Relaxed structures from a DFT study of these cases:
- an antiparallel bilayer of CdI2 in AbC AcB stacking; sites lettered from the bottom, anions in capitals
- an antiparallel bilayer of CdI2 midway between AbC AcB and AbC BaC stacking; sites lettered from the bottom, anions in capitals
- an antiparallel bilayer of CdI2 in AbC CbA stacking; sites lettered from the bottom, anions in capitals
- an antiparallel bilayer of CdI2 sliding from AbC AcB to AbC BaC stacking; sites lettered from the bottom, anions in capitals
- an antiparallel bilayer of CdI2 with its upper layer shifted 1/6 of the cell's long diagonal from AbC CbA stacking; sites lettered from the bottom, anions in capitals
- an antiparallel bilayer of CdI2 with its upper layer shifted 5/12 of the cell's long diagonal from AbC CbA stacking; sites lettered from the bottom, anions in capitals

They can include metastable forms, forms that only their symmetry keeps from distorting, and reference structures, such as a clean host or a free molecule. Many lattices were held, and may come from another functional.

A free-standing sheet (1 Cd and 2 I atoms), relaxed in r2SCAN+rVV10 with the lattice free:
3
Lattice="3.67 -2.1189 0 3.67 2.1189 0 0 0 18" pbc="T T F"
I 0 0 7.273
Cd 2.447 0 9
I 4.893 0 10.727

A free-standing sheet (2 Cd and 4 I atoms), relaxed in r2SCAN+rVV10:
6
Lattice="3.67 -2.1189 0 3.67 2.1189 0 0 0 25" pbc="T T F"
I 0 0 6.931
Cd 2.447 0 8.658
I 4.893 0 10.385
I 4.893 0 14.615
Cd 2.447 0 16.342
I 0 0 18.069

A free-standing sheet (2 Cd and 4 I atoms), relaxed in r2SCAN+rVV10 with the layers' lateral shift held:
6
Lattice="3.67 -2.1189 0 3.67 2.1189 0 0 0 25" pbc="T T F"
I 0.018 0 7.089
Cd 2.454 0 8.815
I 4.868 0 10.543
I 6.138 0 14.457
Cd 3.664 0 16.185
I 1.208 0 17.911

A free-standing sheet (2 Cd and 4 I atoms), relaxed in r2SCAN+rVV10:
6
Lattice="3.67 -2.1189 0 3.67 2.1189 0 0 0 25" pbc="T T F"
I 0 0 7.301
Cd 2.447 0 9.027
I 4.893 0 10.753
I 0 0 14.247
Cd 4.893 0 15.973
I 2.447 0 17.699

A free-standing sheet (2 Cd and 4 I atoms), relaxed in r2SCAN+rVV10 with the layers' lateral shift held:
6
Lattice="3.67 -2.1189 0 3.67 2.1189 0 0 0 25" pbc="T T F"
I 7.33 0 7.263
Cd 2.443 0 8.989
I 4.908 0 10.715
I 0.606 0 14.285
Cd 5.506 0 16.011
I 3.063 0 17.737

A free-standing sheet (2 Cd and 4 I atoms), relaxed in r2SCAN+rVV10 with the layers' lateral shift held:
6
Lattice="3.67 -2.1189 0 3.67 2.1189 0 0 0 25" pbc="T T F"
I 7.336 0 7.233
Cd 2.445 0 8.959
I 4.898 0 10.685
I 1.228 0 14.315
Cd 6.115 0 16.041
I 3.666 0 17.767

A free-standing sheet (1 Cd and 2 I atoms), relaxed in r2SCAN+rVV10:
3
Lattice="3.67 -2.1189 0 3.67 2.1189 0 0 0 25" pbc="T T F"
I 0 0 10.773
Cd 2.447 0 12.5
I 4.893 0 14.227

A free-standing sheet (1 Cd and 2 I atoms), relaxed in r2SCAN+rVV10:
3
Lattice="3.6443 -2.1189 0 3.6443 2.1189 0 0 0 18" pbc="T T F"
I 0 0 7.267
Cd 2.43 0 9
I 4.859 0 10.733

A free-standing sheet (1 Cd and 2 I atoms), relaxed in r2SCAN+rVV10:
3
Lattice="3.6957 -2.1189 0 3.6957 2.1189 0 0 0 18" pbc="T T F"
I 0 0 7.28
Cd 2.464 0 9
I 4.928 0 10.72

A free-standing sheet (1 Cd and 2 I atoms), relaxed in rev-vdW-DF2 with the lattice free:
3
Lattice="3.6752 -2.1219 0 3.6752 2.1219 0 0 0 18" pbc="T T F"
I 0 0 7.263
Cd 2.45 0 9
I 4.9 0 10.737

A free-standing sheet (2 Cd and 4 I atoms), relaxed in rev-vdW-DF2:
6
Lattice="3.6752 -2.1219 0 3.6752 2.1219 0 0 0 25" pbc="T T F"
I 0 0 6.947
Cd 2.45 0 8.683
I 4.9 0 10.422
I 4.9 0 14.578
Cd 2.45 0 16.317
I 0 0 18.053

A free-standing sheet (2 Cd and 4 I atoms), relaxed in rev-vdW-DF2 with the layers' lateral shift held:
6
Lattice="3.6752 -2.1219 0 3.6752 2.1219 0 0 0 25" pbc="T T F"
I 0.023 0 7.101
Cd 2.458 0 8.838
I 4.87 0 10.577
I 6.151 0 14.423
Cd 3.668 0 16.162
I 1.206 0 17.899

A free-standing sheet (2 Cd and 4 I atoms), relaxed in rev-vdW-DF2:
6
Lattice="3.6752 -2.1219 0 3.6752 2.1219 0 0 0 25" pbc="T T F"
I 0 0 7.32
Cd 2.45 0 9.056
I 4.9 0 10.794
I 0 0 14.206
Cd 4.9 0 15.944
I 2.45 0 17.68

A free-standing sheet (2 Cd and 4 I atoms), relaxed in rev-vdW-DF2 with the layers' lateral shift held:
6
Lattice="3.6752 -2.1219 0 3.6752 2.1219 0 0 0 25" pbc="T T F"
I 7.337 0 7.28
Cd 2.445 0 9.016
I 4.919 0 10.755
I 0.606 0 14.246
Cd 5.515 0 15.984
I 3.068 0 17.72

A free-standing sheet (2 Cd and 4 I atoms), relaxed in rev-vdW-DF2 with the layers' lateral shift held:
6
Lattice="3.6752 -2.1219 0 3.6752 2.1219 0 0 0 25" pbc="T T F"
I 7.345 0 7.249
Cd 2.448 0 8.985
I 4.908 0 10.723
I 1.233 0 14.277
Cd 6.123 0 16.015
I 3.67 0 17.751

A free-standing sheet (1 Cd and 2 I atoms), relaxed in rev-vdW-DF2:
3
Lattice="3.6752 -2.1219 0 3.6752 2.1219 0 0 0 25" pbc="T T F"
I 0 0 10.763
Cd 2.45 0 12.5
I 4.9 0 14.237

A free-standing sheet (1 Cd and 2 I atoms), relaxed in rev-vdW-DF2:
3
Lattice="3.6495 -2.1219 0 3.6495 2.1219 0 0 0 18" pbc="T T F"
I 0 0 7.257
Cd 2.433 0 9
I 4.866 0 10.743

A free-standing sheet (1 Cd and 2 I atoms), relaxed in rev-vdW-DF2:
3
Lattice="3.701 -2.1219 0 3.701 2.1219 0 0 0 18" pbc="T T F"
I 0 0 7.27
Cd 2.467 0 9
I 4.935 0 10.73

A free-standing sheet (1 Cd and 2 I atoms), relaxed in optB86b-vdW with the lattice free:
3
Lattice="3.6638 -2.1153 0 3.6638 2.1153 0 0 0 18" pbc="T T F"
I 0 0 7.261
Cd 2.443 0 9
I 4.885 0 10.739

A free-standing sheet (2 Cd and 4 I atoms), relaxed in optB86b-vdW:
6
Lattice="3.6638 -2.1153 0 3.6638 2.1153 0 0 0 25" pbc="T T F"
I 0 0 6.951
Cd 2.443 0 8.69
I 4.885 0 10.431
I 4.885 0 14.569
Cd 2.443 0 16.31
I 0 0 18.049

A free-standing sheet (2 Cd and 4 I atoms), relaxed in optB86b-vdW with the layers' lateral shift held:
6
Lattice="3.6638 -2.1153 0 3.6638 2.1153 0 0 0 25" pbc="T T F"
I 0.024 0 7.105
Cd 2.451 0 8.843
I 4.853 0 10.585
I 6.134 0 14.415
Cd 3.656 0 16.156
I 1.202 0 17.895

A free-standing sheet (2 Cd and 4 I atoms), relaxed in optB86b-vdW:
6
Lattice="3.6638 -2.1153 0 3.6638 2.1153 0 0 0 25" pbc="T T F"
I 0 0 7.314
Cd 2.443 0 9.053
I 4.885 0 10.792
I 0 0 14.208
Cd 4.885 0 15.948
I 2.443 0 17.686

A free-standing sheet (2 Cd and 4 I atoms), relaxed in optB86b-vdW with the layers' lateral shift held:
6
Lattice="3.6638 -2.1153 0 3.6638 2.1153 0 0 0 25" pbc="T T F"
I 7.315 0 7.277
Cd 2.437 0 9.015
I 4.903 0 10.756
I 0.604 0 14.244
Cd 5.497 0 15.985
I 3.058 0 17.723

A free-standing sheet (2 Cd and 4 I atoms), relaxed in optB86b-vdW with the layers' lateral shift held:
6
Lattice="3.6638 -2.1153 0 3.6638 2.1153 0 0 0 25" pbc="T T F"
I 7.323 0 7.246
Cd 2.441 0 8.985
I 4.892 0 10.725
I 1.228 0 14.275
Cd 6.104 0 16.015
I 3.659 0 17.754

A free-standing sheet (1 Cd and 2 I atoms), relaxed in optB86b-vdW:
3
Lattice="3.6638 -2.1153 0 3.6638 2.1153 0 0 0 25" pbc="T T F"
I 0 0 10.761
Cd 2.443 0 12.5
I 4.885 0 14.239

A free-standing sheet (1 Cd and 2 I atoms), relaxed in optB86b-vdW:
3
Lattice="3.6381 -2.1153 0 3.6381 2.1153 0 0 0 18" pbc="T T F"
I -0.001 0 7.255
Cd 2.425 0 9
I 4.851 0 10.745

A free-standing sheet (1 Cd and 2 I atoms), relaxed in optB86b-vdW:
3
Lattice="3.6894 -2.1153 0 3.6894 2.1153 0 0 0 18" pbc="T T F"
I 0 0 7.267
Cd 2.46 0 9
I 4.919 0 10.733

A free-standing sheet (1 Cd and 2 I atoms), relaxed in LDA with the lattice free:
3
Lattice="3.5913 -2.0734 0 3.5913 2.0734 0 0 0 18" pbc="T T F"
I 0 0 7.302
Cd 2.394 0 9
I 4.788 0 10.698

A free-standing sheet (2 Cd and 4 I atoms), relaxed in LDA:
6
Lattice="3.5913 -2.0734 0 3.5913 2.0734 0 0 0 24" pbc="T T F"
I 0 0 6.555
Cd 2.394 0 8.253
I 4.788 0 9.954
I 4.788 0 14.046
Cd 2.394 0 15.747
I 0 0 17.445

A free-standing sheet (2 Cd and 4 I atoms), relaxed in LDA with the layers' lateral shift held:
6
Lattice="3.5913 -2.0734 0 3.5913 2.0734 0 0 0 24" pbc="T T F"
I 0.015 0 6.716
Cd 2.4 0 8.414
I 4.767 0 10.116
I 6.002 0 13.884
Cd 3.586 0 15.586
I 1.185 0 17.284

A free-standing sheet (2 Cd and 4 I atoms), relaxed in LDA:
6
Lattice="3.5913 -2.0734 0 3.5913 2.0734 0 0 0 24" pbc="T T F"
I 0 0 6.96
Cd 2.394 0 8.658
I 4.788 0 10.36
I 0 0 13.639
Cd 4.788 0 15.343
I 2.394 0 17.04

A free-standing sheet (2 Cd and 4 I atoms), relaxed in LDA with the layers' lateral shift held:
6
Lattice="3.5913 -2.0734 0 3.5913 2.0734 0 0 0 24" pbc="T T F"
I 7.171 0 6.92
Cd 2.389 0 8.617
I 4.805 0 10.32
I 0.594 0 13.68
Cd 5.388 0 15.383
I 2.996 0 17.08

A free-standing sheet (2 Cd and 4 I atoms), relaxed in LDA with the layers' lateral shift held:
6
Lattice="3.5913 -2.0734 0 3.5913 2.0734 0 0 0 24" pbc="T T F"
I 7.178 0 6.884
Cd 2.392 0 8.581
I 4.795 0 10.284
I 1.204 0 13.716
Cd 5.984 0 15.419
I 3.586 0 17.116

A free-standing sheet (1 Cd and 2 I atoms), relaxed in LDA:
3
Lattice="3.5913 -2.0734 0 3.5913 2.0734 0 0 0 24" pbc="T T F"
I 0 0 10.302
Cd 2.394 0 12
I 4.788 0 13.698

A free-standing sheet (1 Cd and 2 I atoms), relaxed in LDA:
3
Lattice="3.5662 -2.0734 0 3.5662 2.0734 0 0 0 18" pbc="T T F"
I 7.131 0 7.295
Cd 2.377 0 9
I 4.756 0 10.705

A free-standing sheet (1 Cd and 2 I atoms), relaxed in LDA:
3
Lattice="3.6164 -2.0734 0 3.6164 2.0734 0 0 0 18" pbc="T T F"
I 0.001 0 7.308
Cd 2.411 0 9
I 4.821 0 10.692

A free-standing sheet (2 Cd and 4 I atoms), relaxed in r2SCAN+rVV10 with the layers' lateral shift held:
6
Lattice="3.67 -2.1189 0 3.67 2.1189 0 0 0 25" pbc="T T F"
I 3.667 2.104 7.166
Cd 2.445 -0.006 8.892
I 4.897 0.021 10.619
I 1.227 0.509 14.381
Cd 6.115 0.535 16.108
I 3.667 0.545 17.834
